Computed values

Formula	Symmetry	Functional	Remark	Result
C1 Ga2 La1 Ru2	#123	DFT (LDA)	doubtful: it includes the strain energy of another functional's geometry	E_f -0.43 eV/atom
Au1 Pt2 Y2	#71	DFT-HSE06	-	E_f -1.19 eV/atom
Ga1 Mg6 Pd2	#164	TM	-	E_f -0.31 eV/atom
Ga1 La3 O1	#123	MACE-MPA-0 (machine-learned potential)	doubtful: it relaxed to a cell whose proportions differ from the given one's by over 8%	second-order elastic constant C44 28.66 GPa; polycrystalline Poisson's ratio ν (Hill average) 0.336; polycrystalline longitudinal sound velocity 3.587 km/s; isotropic aggregate VS 1.782 km/s; Debye temperature from elastic constants 205.4 K